DFT results

crystal, symmetry, system, method, remark, result
Ni2Si (dinickel silicide), "Pnma, no. 62", "grain-boundary-free, perfectly rough surfaces (p = 0), orientationally averaged", r²SCAN + a Boltzmann size-effect model, not checked against measurements; its bulk resistivity comes from a calculation that missed its lab check, resistivity at 295 K for a film thickness of 5 nm 29.9 uOhm cm; resistivity at 295 K for a film thickness of 10 nm 24.0 uOhm cm; resistivity at 295 K for a film thickness of 20 nm 20.9 uOhm cm; resistivity at 295 K for a film thickness of 50 nm 19.1 uOhm cm
lone bismuth adatom on suspended monolayer 1H-WSe2 with a tungsten monovacancy, -, -, RPBE on r²SCAN+rVV10 geometries, the same calculation in r2SCAN+rVV10 missed its lab check, "E_bind at the most favourable binding site, free-atom reference, positive when bound 1.98 eV; energy of the transition state for crossing the sheet, with the free atom as zero 0.24 eV; energy at the most stable site relative to an adatom on the pristine sheet -2.04 eV; energy at the through-sheet saddle point with respect to an adatom on the defect-free sheet 0.18 eV"
m-hafnium dioxide, -, "defect pair of carbon replacing oxygen and niobium replacing hafnium (C_{O}–Nb_{Hf}), charge +2, at a 3-fold site of O, C1 symmetry, local vibrational mode: the only one, mainly a stretch of O-C", HSE06 at r²SCAN's lattice, "its lab check passed, but had no case like this", wave number within the harmonic approximation 1014 cm-1
"a free-standing (11-20) film of 6 cation layers cut from α (corundum, R-3c) Al2O3", -, "indexed on a 4.8 × 4.8 × 13.0 Å cell, with 2 HF taken up on each face per 36 Å² cell", r²SCAN+rVV10, not checked against measurements, average cation–F bond length for surface F coordinated to 1 cation 1.71 Å; Bader charge averaged over surface F atoms with 1 cation–F bond -0.86 e; mean d(M–F_2c) at the surface 1.85 Å; Bader partial charge averaged over surface fluorine atoms bridging 2 cations -0.88 e; mean d(M–O_3c) at the surface 1.83 Å; Bader partial charge averaged over surface oxygen atoms bridging 3 cations -1.64 e
the gas-phase dissociative ionization e⁻ + NHCl → NH + Cl⁺ + 2 e⁻, -, -, r²SCAN-D4//ωB97X-D3(BJ), not checked against measurements, thermodynamic energy threshold E_thr at 0 K 15.80 eV
CH3C(C)CHC(CH2)CH2(a) → CH3C(C)CC(CH2)CH2(a) + H(a) on the Ru(10-15) facet, -, -, r²SCAN+rVV10//rev-vdW-DF2, the same calculation in rev-vdW-DF2 missed its lab check, Ea from the adsorbed reactant 0.75 eV
a bilayer of α-In2Se3 (fourfold side up) on α-In2Se3 (fourfold side down) in AbBcA BaCcB stacking, -, "under a vertical pressure of 8 GPa, sites lettered from the bottom, anions in capitals", optB86b-vdW, "not checked against measurements; rough, as the gap is nearly or fully closed; a layer's own planes slip at some shifts, so it may keep its form only by symmetry; the stacking is a saddle in r2SCAN+rVV10 once the layers' own planes may shear", "dipole potential step (upper vacuum relative to lower vacuum) 77.5 mV; wavenumber of the rigid-layer shear mode 27.6 cm-1; layer-breathing phonon frequency with the layers treated as rigid 47.8 cm-1; interlayer electrostatic potential difference (top minus bottom, averaged over each layer's atoms) 77.2 mV"
perovskite SrTiO3 with 1 Al for Ti and 1 interstitial H in 4 formula units, -, "lowest arrangement found, stress-free, space group P1, pseudocubic axes a ≤ b ≤ c, single domain at 0 K and fixed strain", r²SCAN+rVV10 with PBEsol's Born charges and ε∞, "this method missed its lab check; seems to include a switch that may be irreversible; the cell is polar, so this may be a frozen ferroelectric's response; omits the quantum motion that keeps real SrTiO3 non-polar", "large-signal permittivity along b over ±1 MV/cm 127; induced polarization along b at 1 MV/cm (stiffer sense) 8.78 μC/cm²; dielectric energy density at 1 MV/cm applied in the less easily polarised sense of the b axis 3.25 J/cm³; change in polarization on applying 1 MV/cm along the softer of the ±b directions 13.56 μC/cm²; volumetric capacitive energy density at 1 MV cm⁻¹ along b, for the field sign giving the larger induced polarization 3.75 J/cm³"
TiF4 adsorbed on bare C54-TiSi2(001), -, "coverage 0.64 per nm², intact", r²SCAN+rVV10, "the thin slab distorts; the surface is metastable, as it has a lower form", adsorbate net charge from Bader analysis -0.73 e; work function change upon adsorption 0.73 eV
gas-phase dissociative ionization e⁻ + HfCpBr2 → HfBr2⁺ + Cp + 2 e⁻, -, -, PBE0-D3(BJ)//ωB97X-D3(BJ), not checked against measurements, thermodynamic energy threshold E_thr at 0 K 12.02 eV
Si(001)-(2×1):H, -, "reaction C (second layer) + Si (top layer) → C (top layer) + Si (second layer) (direct exchange between the top two layers; the two bonded atoms swap places directly, with no adatom or vacancy to help), 2.36 nm² slab cell", transition-state theory on HSE06-D3(BJ)//r²SCAN+rVV10, not checked against measurements; a spin crossing wasn't calculated; a structure isn't fully relaxed; its electronic state is in doubt, "log k (base 10, s⁻¹), 400 °C -8.6; log k (base 10, s⁻¹), 600 °C -3.5; log k (base 10, s⁻¹), 800 °C -0.3; log k (base 10, s⁻¹), 1000 °C 1.9"
"β-Si3N4(0001) (NH2: 6.0 nm⁻², NH: 6.0 nm⁻²)", -, "band of the antisymmetric deformation of CH3 bonded to Si (2 modes per cell) at the reacting site after the step N-H* + SiMe2(NMe2)2 → N-SiMe(NMe2)2* + CH4, lateral cell size 1.5 nm²", rev-vdW-DF2, not checked against measurements; the product may have lower forms, infrared intensity per cell for polarization perpendicular to the surface 1.6 km/mol
trivalent silicon defect bonded to three oxygen atoms near the SiO2/Si(001) interface in model 2, -, "2.6 Å into the amorphous SiO2 from interface 1, total charge 0, reaction: Si• + H2O → Si-OH + H", r²SCAN+rVV10, one path at one site in one model; not checked against measurements, "initial-state energy on the reaction path, measured from the bare neutral dangling bond and isolated H2O -0.47 eV; transition-state energy, ETS, with the bare neutral dangling bond and H2O in the gas phase as the energy zero 0.52 eV; EFS relative to neutral DB + H2O(g) -0.87 eV"
wurtzite zinc(II) oxide, "P63mc, no. 186", "scandium replacing zinc (Sc_{Zn}), defect charge of +1", DFT (PBEsol), -, on-site force constant of Sc along the softest direction 17.4 eV/Å²; Sc self-force constant in the principal direction of intermediate stiffness 20.4 eV/Å²; on-site spring constant k_max of scandium in the direction of greatest stiffness 20.4 eV/Å²
clean Si(001)-2×1, -, "band of the rock of SiH3 bonded to Si (2 modes per cell) at the reacting site after the step Si2H6(g) → Si2H5* + H* (at neighbouring atoms of two dimers in one row (bare Si and bare Ge)), 2.4 nm² cell", r²SCAN+rVV10, the product may have lower forms, contribution of the assigned motion to the band 60 %
"bare tetragonal W2N(001), of the β-Mo2N type", -, "H2 adsorbed, lateral cell area: 1.46 nm²", optB88-vdW//r²SCAN+rVV10, not checked against measurements; its electronic state is in doubt; the adsorbed molecule has a nearly broken bond; the slab has a lower form, "adsorption energy for molecular (undissociated) adsorption, negative if favourable -0.62 eV"
rhombohedral bismuth(III) telluride, -, arsenic replacing bismuth (As_{Bi}), DD-RSH-CAM, this method missed its lab check, sole stable charge state 0.00 e
Ce-alloyed polar Pca2₁ Hf0.5Zr0.5O2 with Ce on 6.25% of cation sites, -, "epitaxially strained to the (001) plane of the polar phase at +2% biaxial strain, in its own lowest-energy orientation, single Hf15Zr15Ce2O64 SQS", DFT (PBEsol), not checked against measurements, "short lattice constant of the pseudocubic cell 4.997 Å; pseudocubic lattice parameter bpc, with apc ≤ bpc ≤ cpc 5.162 Å; long-axis lattice parameter of the pseudocubic cell 5.366 Å"
rs-GaN with 12.5% Si and 4.17% charge-compensating vacancies on the cation sites, -, "no applied stress, one SQS realization with cell contents Ga40Si6N48", DFT-LDA, the same calculation in r2SCAN+rVV10 missed its lab check, ΔE vs. wurtzite (B4) 749.5 meV per formula unit
zinc-blende Si0.5Ge0.5, "F-43m, no. 216", "defect pair of phosphorus replacing germanium and antimony replacing silicon (P_{Ge}–Sb_{Si}), chemically ordered alloy, most stable configuration at every charge state", DD-r²SCAN, not checked against measurements, ε(+1/0) − Ev 0.60 eV; pressure derivative of the (+1/0) level position above the valence-band maximum -5 meV/GPa; d[EC − ε(+1/0)]/dP -12 meV/GPa
gas-phase ion-pair dissociation e⁻ + GaCl3(C2H4) → GaCl2(C2H4)⁺ + Cl⁻ + e⁻, -, -, PBE0-D3(BJ)//ωB97X-D3(BJ), not checked against measurements, thermodynamic energy threshold E_thr at 0 K 7.67 eV
reaction cyclo[CH2CH2CH2CH2CH2]* → cyclo[CH2CH2CH2CH2CH]* + H* on Mo/N-terminated β-Mo2N(001), -, -, harmonic transition-state theory on optB88-vdW//rev-vdW-DF2, the same calculation in rev-vdW-DF2 missed its lab check on barriers, "log₁₀ of the forward rate constant kf (s⁻¹) at 200 °C 5.7; log₁₀ of the forward rate constant kf (s⁻¹) at 300 °C 6.9; log₁₀ of the forward rate constant kf (s⁻¹) at 400 °C 7.8; log10(k_rev/s⁻¹) at 300 °C, per site at unit coverages 5.5; log10 of the reactive sticking coefficient at 300 °C -2.9"
B absorbed interstitially just beneath the Al3Sc(111) surface with Al/Sc termination, -, "B: 1.1 at./nm², strongest-binding site ≤ 2.15 Å deep", RPBE on rescaled rev-vdW-DF2 geometries, the same calculation in rev-vdW-DF2 missed its lab check on pure metals; a host atom moved far off its site, absorption energy of B relative to BH3(g) − 3/2 H2(g) (negative = exothermic) -0.14 eV; energy relative to adsorbed B 0.02 eV
Si-rich a-SiN:H with 13 at.% H (Si52N56H16 model), -, "reaction Si-N + HF → Si-F + H-N of one molecule with one Si-N bond, single site chosen for low TS energy: bond length 1.78 Å, attacked Si bound to 3 N and 1 Si, leaving N bound to 3 Si, Si–N–Si angles of 103° and 113° to the reacting bond", PBE0-D3(BJ) on r²SCAN+rVV10 geometries, the glass is a bond-switching model, "calculated Γ-point band gap of the cell before the molecule is introduced 3.99 eV; calculated Γ-point electronic gap of the cell in the initial state (molecule in place, not yet reacted) 4.00 eV"
a shorted capacitor of polar (Pca21) Hf0.5Zr0.5O2 (001) between W(110) electrodes, -, "8 cation planes thick, ordered alloy, bcc W strained to fit the film, abrupt single-domain model, polarization counted from cubic fluorite, with 1/2 O removed for each outermost cation at its top interface, polarized toward the top interface, at the interface that the polarization points away from", r²SCAN+rVV10, not checked against measurements, "number of contacts from film Hf to electrode W, normalized by interface area 15.1 per nm²; length of the shortest contact between hafnium in the film and tungsten in the electrode 2.94 Å; average length of interfacial contacts between Hf atoms of the film and W atoms of the electrode 3.51 Å"
substitutional Rh on the Ta site in amorphous TaN, -, averaged over sites, RPBE on r²SCAN geometries, not checked against measurements; a learned potential made the glass; sites were chosen for an easy hop of the host's atom, barrier to jump into a neighbouring Ta vacancy 0.29 eV
am-Ga2O3, -, "O atom (bonded to 3 Ga at 1.88 to 1.90 Å) (the highest in coupling of 3 such), pristine, quenched model 1", LAK on r²SCAN geometries, such values missed their lab check; a learned potential made the glass, C_Q(¹⁷O) 5.79 MHz
gas-phase electron-impact dissociative ionization e + BCl3(AsH3) → BCl2(AsH3)⁺ + Cl + 2e, -, -, r²SCAN-D4//ωB97X-D3(BJ), not checked against measurements, thermodynamic energy threshold E_thr at 0 K 10.58 eV
"Pca2₁ ZrO2 with 3.12% Mg on cation sites, compensated by vacancies on 1.56% of O sites", -, "epitaxially strained to the (001) plane of the polar phase at +3% biaxial strain, in its own lowest-energy orientation, single Zr31MgO63 SQS", DFT-LDA, not checked against measurements, energy relative to the polar o-phase (Pca2_1) film -21.4 meV per formula unit
CH2CHCH* decomposition to C2H2* + CH2* on an Si-terminated IrSi(011) slab with axes labelled so that b < a < c, -, -, rev-vdW-DF2, not checked against measurements, ΔE_rxn (species adsorbed separately) 0.60 eV
BaCuN, "C2/c, no. 15", "r²SCAN geometry, b < c < a setting", LAK + Boltzmann transport with a constant mean free path, "the same calculation in r2SCAN missed its lab check; its Fermi surface is small, so slight doping could change this greatly; it has a gap, or nearly one, in some functional, so may be no metal; so anisotropic that a polycrystal's value can lie far from the mean", nH(295 K) from the magnitude of the mean Hall coefficient 0.00387 ×10²² cm⁻³; carrier Hall mobility normalised to a mean free path of 1 nm at 295 K 8.34 cm² V⁻¹ s⁻¹
zinc-blende aluminum arsenide, "F-43m, no. 216", nitrogen in an interstitial position (N_{i}), DD-RSH-CAM, a lower state may be missing; this method missed its lab check, highest stable charge q 1 e; minimum stable charge state -3 e